Calculated properties

CaNiIn2, slab cut parallel to the (001) plane, thickness t ≈ 8 Å
functional: vdW-DF3-opt2
near-Fermi-level density of states (DOS, window half-width ≈ 0.2 eV): 0.705 states/eV per atom

HfTaNb2C4 [R3m, No. 160]
functional: PET-MAD-S 1.6 (machine-learned potential)
wavenumber of the lowest-lying optical phonon at the Brillouin zone centre (negative if imaginary): 86.63 1/cm

(11-20)-oriented MnFe2Ni surface [R-3m, No. 166], 4.9 Å thick layer
functional: r2SCAN
remark: doubtful
vacuum work function: 4.01 eV

Y3Pt2Ni [P21/m, No. 11], scandium incorporated on the yttrium sublattice (next to 1 Ni and 6 Pt), 1/12 substitution
functional: LDA
remark: doubtful: it includes the strain energy of another functional's geometry
substitution energy: 0.11 eV

(100)-oriented MoIr4Cu3Al4 surface [C2, No. 5], 8.1 Å thick layer
functional: r2SCAN
vacuum work function: 4.74 eV

Ca12SnSi3O4 [Im-3m, No. 229]
functional: r2SCAN
calculated band-gap energy: 0.17 eV

Sc2CoP [Amm2, No. 38]
functional: r2SCAN
Debye temperature from elastic wave velocities: 488.3 K

Ca3Y3As2PS3 [Cm, No. 8]
functional: AM05
remark: doubtful: it includes the strain energy of another functional's geometry
formation energy from the elements: -1.74 eV per atom